DFT results

Crystal  System  Method  Remark  Result
isolated neutral Ga–Pd atom pair  lowest electronic state found, relative to the separate atoms  scalar-relativistic CCSD(T)  not checked against measurements  interaction energy at a separation of 0.7 Å 642.5 eV; interaction energy at a separation of 0.8 Å 390.4 eV; interaction energy at a separation of 0.9 Å 244.9 eV; interaction energy at a separation of 1 Å 155.4 eV; interaction energy at a separation of 1.1 Å 98.01 eV; interaction energy at a separation of 1.2 Å 60.21 eV
isolated neutral Be–K atom pair  lowest electronic state found, relative to the separate atoms  scalar-relativistic Hartree-Fock  not checked against measurements  interaction energy at a separation of 0.3 Å 839.2 eV; interaction energy at a separation of 0.35 Å 587.6 eV; interaction energy at a separation of 0.4 Å 423.9 eV; interaction energy at a separation of 0.45 Å 315.4 eV; interaction energy at a separation of 0.5 Å 242.1 eV; interaction energy at a separation of 0.6 Å 154.6 eV
isolated neutral Mo–I atom pair  lowest electronic state found, relative to the separate atoms  scalar-relativistic ωB97M-V  not checked against measurements  interaction energy at a separation of 0.8 Å 636.4 eV; interaction energy at a separation of 0.9 Å 405.5 eV; interaction energy at a separation of 1 Å 267.3 eV; interaction energy at a separation of 1.1 Å 178.9 eV; interaction energy at a separation of 1.2 Å 120.6 eV; interaction energy at a separation of 1.3 Å 82.09 eV
isolated neutral V–Zr atom pair  lowest electronic state found, relative to the separate atoms  scalar-relativistic LDA  not checked against measurements  interaction energy at a separation of 0.6 Å 874.7 eV; interaction energy at a separation of 0.7 Å 514.7 eV; interaction energy at a separation of 0.8 Å 297.4 eV; interaction energy at a separation of 0.9 Å 173.4 eV; interaction energy at a separation of 1 Å 103.7 eV; interaction energy at a separation of 1.1 Å 60.86 eV
isolated neutral As–Sn atom pair  lowest electronic state found, relative to the separate atoms  scalar-relativistic ωB97M-V  not checked against measurements  interaction energy at a separation of 1.3 Å 47.54 eV; interaction energy at a separation of 1.4 Å 30.52 eV; interaction energy at a separation of 1.5 Å 19.18 eV; interaction energy at a separation of 1.6 Å 11.53 eV; interaction energy at a separation of 1.8 Å 2.902 eV; interaction energy at a separation of 2 Å -0.755 eV
an isolated pair of neutral P and Os atoms  lowest electronic state found, relative to the separate atoms  scalar-relativistic PBE0  not checked against measurements  interaction energy at a separation of 0.25 Å 10546.4 eV; interaction energy at a separation of 0.3 Å 6728.9 eV; interaction energy at a separation of 0.35 Å 4510.1 eV; interaction energy at a separation of 0.4 Å 3131.9 eV; interaction energy at a separation of 0.45 Å 2217.2 eV; interaction energy at a separation of 0.5 Å 1595.7 eV
isolated neutral Cd–In atom pair  lowest electronic state found, relative to the separate atoms  scalar-relativistic CCSD(T)  not checked against measurements  interaction energy at a separation of 2.8 Å -0.127 eV
isolated neutral B–Sb atom pair  lowest electronic state found, relative to the separate atoms  scalar-relativistic ωB97M-V  not checked against measurements  interaction energy at a separation of 0.4 Å 1016.3 eV; interaction energy at a separation of 0.45 Å 754.0 eV; interaction energy at a separation of 0.5 Å 567.7 eV; interaction energy at a separation of 0.6 Å 326.2 eV; interaction energy at a separation of 0.7 Å 192.0 eV; interaction energy at a separation of 0.8 Å 117.3 eV
an isolated pair of neutral La and W atoms  lowest electronic state found, relative to the separate atoms  scalar-relativistic Hartree-Fock  not checked against measurements  interaction energy at a separation of 0.9 Å 508.3 eV; interaction energy at a separation of 1 Å 321.9 eV
isolated neutral Zr–Mo atom pair  lowest electronic state found, relative to the separate atoms  scalar-relativistic MP2  not checked against measurements  interaction energy at a separation of 0.5 Å 2468.0 eV; interaction energy at a separation of 0.6 Å 1372.5 eV; interaction energy at a separation of 0.7 Å 822.5 eV; interaction energy at a separation of 0.8 Å 503.6 eV; interaction energy at a separation of 0.9 Å 304.7 eV; interaction energy at a separation of 1 Å 182.5 eV
isolated neutral Ar–Pd atom pair  lowest electronic state found, relative to the separate atoms  scalar-relativistic MP2  not checked against measurements  interaction energy at a separation of 0.3 Å 5844.7 eV; interaction energy at a separation of 0.35 Å 4019.9 eV; interaction energy at a separation of 0.4 Å 2797.1 eV; interaction energy at a separation of 0.45 Å 2011.3 eV; interaction energy at a separation of 0.5 Å 1486.0 eV; interaction energy at a separation of 0.6 Å 863.0 eV
isolated neutral As–La atom pair  lowest electronic state found, relative to the separate atoms  scalar-relativistic MP2  not checked against measurements  interaction energy at a separation of 1.5 Å 29.05 eV; interaction energy at a separation of 1.6 Å 18.37 eV; interaction energy at a separation of 1.8 Å 5.854 eV; interaction energy at a separation of 2 Å -0.012 eV; interaction energy at a separation of 2.2 Å -2.614 eV
an isolated pair of neutral Zn and Sn atoms  lowest electronic state found, relative to the separate atoms  scalar-relativistic CCSD(T)  not checked against measurements  interaction energy at a separation of 1.4 Å 27.49 eV; interaction energy at a separation of 1.5 Å 17.84 eV; interaction energy at a separation of 1.6 Å 11.54 eV; interaction energy at a separation of 1.8 Å 4.600 eV; interaction energy at a separation of 2 Å 1.496 eV; interaction energy at a separation of 2.2 Å 0.140 eV
isolated neutral Ge–Sn atom pair  lowest electronic state found, relative to the separate atoms  scalar-relativistic LDA  not checked against measurements  interaction energy at a separation of 1.3 Å 41.04 eV; interaction energy at a separation of 1.4 Å 25.49 eV; interaction energy at a separation of 1.5 Å 15.40 eV; interaction energy at a separation of 1.6 Å 8.753 eV; interaction energy at a separation of 1.8 Å 1.484 eV; interaction energy at a separation of 2 Å -1.506 eV
an isolated pair of neutral Ar and Co atoms  lowest electronic state found, relative to the separate atoms  scalar-relativistic ωB97M-V  not checked against measurements  interaction energy at a separation of 1.1 Å 43.40 eV; interaction energy at a separation of 1.2 Å 28.88 eV; interaction energy at a separation of 1.3 Å 18.93 eV; interaction energy at a separation of 1.4 Å 12.36 eV; interaction energy at a separation of 1.5 Å 8.107 eV; interaction energy at a separation of 1.6 Å 5.407 eV
an isolated pair of neutral Se and Hf atoms  lowest electronic state found, relative to the separate atoms  scalar-relativistic ωB97M-V  not checked against measurements; lacks spin-orbit coupling, which matters here  interaction energy at a separation of 1 Å 192.6 eV; interaction energy at a separation of 1.1 Å 122.6 eV; interaction energy at a separation of 1.2 Å 79.05 eV; interaction energy at a separation of 1.3 Å 51.66 eV; interaction energy at a separation of 1.4 Å 32.98 eV; interaction energy at a separation of 1.5 Å 19.72 eV
isolated neutral Ar–Kr atom pair  lowest electronic state found, relative to the separate atoms  scalar-relativistic ωB97M-V  the same calculation in r2SCAN missed its lab check on noble gases' repulsion below 80 eV  interaction energy at a separation of 1.8 Å 11.55 eV; interaction energy at a separation of 2 Å 6.256 eV; interaction energy at a separation of 2.2 Å 3.295 eV; interaction energy at a separation of 2.4 Å 1.683 eV; interaction energy at a separation of 2.6 Å 0.829 eV; interaction energy at a separation of 2.8 Å 0.388 eV
isolated neutral Mg–K atom pair  lowest electronic state found, relative to the separate atoms  scalar-relativistic MP2  not checked against measurements  interaction energy at a separation of 0.125 Å 11416.2 eV; interaction energy at a separation of 0.15 Å 8346.3 eV; interaction energy at a separation of 0.2 Å 4831.6 eV; interaction energy at a separation of 0.25 Å 3034.4 eV; interaction energy at a separation of 0.3 Å 2048.0 eV; interaction energy at a separation of 0.35 Å 1470.9 eV
isolated neutral Zr–La atom pair  lowest electronic state found, relative to the separate atoms  scalar-relativistic LDA  not checked against measurements  interaction energy at a separation of 0.35 Å 8534.7 eV; interaction energy at a separation of 0.4 Å 5856.5 eV; interaction energy at a separation of 0.45 Å 4201.8 eV; interaction energy at a separation of 0.5 Å 3110.8 eV; interaction energy at a separation of 0.6 Å 1772.9 eV; interaction energy at a separation of 0.7 Å 1024.2 eV
isolated neutral H–Pt atom pair  lowest electronic state found, relative to the separate atoms  scalar-relativistic PBE0  not checked against measurements; lacks spin-orbit coupling, which matters here  interaction energy at a separation of 0.45 Å 180.8 eV; interaction energy at a separation of 0.5 Å 131.3 eV; interaction energy at a separation of 0.6 Å 70.87 eV; interaction energy at a separation of 0.7 Å 38.80 eV; interaction energy at a separation of 0.8 Å 20.88 eV; interaction energy at a separation of 0.9 Å 10.46 eV
isolated neutral Sr–Ru atom pair  lowest electronic state found, relative to the separate atoms  scalar-relativistic ωB97M-V  not checked against measurements  interaction energy at a separation of 0.8 Å 504.7 eV; interaction energy at a separation of 0.9 Å 308.0 eV; interaction energy at a separation of 1 Å 187.3 eV; interaction energy at a separation of 1.1 Å 114.8 eV; interaction energy at a separation of 1.2 Å 70.74 eV; interaction energy at a separation of 1.3 Å 43.40 eV
isolated neutral C–Ni atom pair  lowest electronic state found, relative to the separate atoms  scalar-relativistic MP2  not checked against measurements; far from CCSD(T), as second order isn't enough  interaction energy at a separation of 1 Å 12.77 eV; interaction energy at a separation of 1.1 Å 4.043 eV; interaction energy at a separation of 1.2 Å -1.667 eV; interaction energy at a separation of 1.3 Å -5.215 eV; interaction energy at a separation of 1.4 Å -7.128 eV
an isolated pair of neutral Be and Ne atoms  lowest electronic state found, relative to the separate atoms  scalar-relativistic LDA  not checked against measurements  interaction energy at a separation of 0.25 Å 636.6 eV; interaction energy at a separation of 0.3 Å 437.8 eV; interaction energy at a separation of 0.35 Å 320.2 eV; interaction energy at a separation of 0.4 Å 244.9 eV; interaction energy at a separation of 0.45 Å 188.1 eV; interaction energy at a separation of 0.5 Å 142.3 eV
isolated neutral Ca–Bi atom pair  lowest electronic state found, relative to the separate atoms  scalar-relativistic MP2  not checked against measurements  interaction energy at a separation of 0.9 Å 306.1 eV; interaction energy at a separation of 1 Å 204.1 eV